Calculated properties

crystal	symmetry	case	method	maximum power factor divided by relaxation time at 300 K [×10¹⁰ W/(m K² s)]	maximum power factor divided by relaxation time at 600 K [×10¹⁰ W/(m K² s)]	maximum power factor divided by relaxation time at 900 K [×10¹⁰ W/(m K² s)]
Cs3(B12H12)Br	#166	mobile electrons	HSE06 with spin–orbit coupling	4.2	15	28